Calculated properties

[PBEsol+D3(BJ)] C18H12N4 in P-1, No. 2, external pressure of 1.5 GPa: mean electron mass = 1.02 electron masses
[r2SCAN meta-GGA] Fe2Co2Pd4As3P in Fmm2, No. 42: lattice constant a = 7.327 Å, lattice constant b = 7.376 Å, lattice constant c = 11.99 Å, density = 9.336 g/cm³, mean distance to the nearest neighbour = 2.280 Å, shortest distance from P to its first shell of neighbours = 2.180 Å
[WC] YSc4AlN6 in P3m1, No. 156 (remark: doubtful: it includes the strain energy of another functional's geometry): energy of formation = -1.84 eV per atom
[DFT-LDA] Cs2MnCl4 (dicesium manganese tetrachloride) in I4/mmm, No. 139 (remark: not the ground state): hole mass (harmonic mean over directions) = 0.628 m_e, largest spin moment on one atom = 4.320 μB [experiment: ordered moment 4.9 μB (α (low-temperature, K2NiF4 type), for Mn, 4.2 K, neutron diffraction)]
[GW (G₀W₀@r²SCAN)] GaAlBP3 in Cm: computed band gap = 1.74 eV
[PET-OMat-S (machine-learned potential)] zavaritskite (BiOF) in P4/nmm (remark: without LO-TO splitting): top optical phonon = 456 cm⁻¹
[MS2] Sc2C (discandium carbide) in P-3m1, No. 164: density of states within about 0.2 eV of the Fermi level = 0.752 states/eV per atom, mean Fermi velocity = 2.217 10⁵ m/s
[v2-sregTM] Ta5Pd in P4/mmm: density of states within about 0.2 eV of the Fermi level = 0.979 states/eV per atom
[r2SCAN meta-GGA] PtSeO4 in Cmcm, No. 63, external pressure of 7.5 GPa: hole mass (harmonic mean over directions) = 2.031 m_e
[r²SCAN+rVV10] Ca2Au3Ga in R-3m, No. 166: energy of formation = -0.65 eV per atom
[SCAN] RaSrCaFeO6 in F-43m, No. 216: net moment = 0.40 μB per atom
[HSE06 hybrid DFT] CsNa2TaTeSe3 in Cm: volume = 35.2 Å³ per atom